First-principles data

* low-density amorphous InGaZnO4 (5.24 g/cm³), Ga atom (bonded to 5 O; 3.89 Å from the defect) at an O vacancy (charge 0; the missing O was bonded to 2 In and 2 Zn; nearest metals In at 1.7 Å, Zn at 1.9 Å, In at 2.1 Å, Zn at 2.1 Å and Ga at 3.4 Å): r2SCAN (remark: such values missed their lab check; a learned potential made the glass) ⁷¹Ga quadrupole coupling constant (C_Q) -16.3 MHz, EFG asymmetry parameter η 0.68